{"formula": "Hf5B6", "sg": "Cmmm", "case": "(010) slab, Hf-terminated, with B and B beneath", "xc": "r²SCAN", "avg. surface energy γ_s [J/m^2]": 1.98, "average isotropic surface stress (positive = tensile) [N/m]": 4.7}